When the gas-phase dissociative ionization e⁻ + nBuNH2 → nBu + NH2⁺ + 2 e⁻ (parent molecule: butylamine) is calculated with B2GP-PLYP-D3(BJ)//ωB97X-D3(BJ) (remark: this method's mean absolute error is over its lab check's limit), the 0 K thermochemical threshold energy is 14.59 eV.
We ran HSE06 on one added water molecule (whole or as two hydroxyls) in amorphous InGaZnO4 of low density (5.24 g/cm³) (at a site beside a void where it rests at charge 0 as two hydroxyls, with O bonded to In at 2.06 Å, In at 2.09 Å, and O bonded to Zn at 2.02 Å, In at 2.33 Å, In at 2.38 Å) (remark: a learned potential made the glass; not checked against measurements, and a related check on crystals missed; one site in one model) and found that its total energy of the two-hydroxyl configuration minus that of the molecular configuration is -0.44 eV.
We ran DD-PBE0 on HSE06 geometries on a phosphorus monovacancy in zinc-blende InP (space group F-43m, No. 216) (charge 0, spin 1/2, about D2d symmetry, nucleus: P with 4 In at 2.55 to 2.57 Å, 2.57 Å from the atom with the most spin, mean of 8 alike) (remark: this charge is never the stable one; a mean over unlike nuclei or directions; the isotropic part lacks core polarization) and found that its A_iso(³¹P) is 78.5 MHz and its ³¹P anisotropic hyperfine coupling constant b (A∥ = a + 2b) is 12.3 MHz.
When AlMe2Cl adsorbed on Ge(100)-(2×1), with one OH and one H on each dimer, and every OH on the same side of the row (molecular adsorption, coverage 0.78 nm⁻²) is calculated with r2SCAN+rVV10, the surface preparation energy (distortion to the adsorption geometry) is 0.24 eV, the deformation energy of the adsorbate is 0.45 eV, the interaction energy of adsorbate and substrate frozen in their adsorbed geometries is -2.61 eV and the nonlocal vdW term of the adsorption energy is -0.34 eV.